Q: What does r2SCAN+rVV10 give for the samarium aluminum selenide Sm4AlSe2 (Cmcm) (remark: 4f levels left out)?
A: The calculated band gap is 0.00 eV.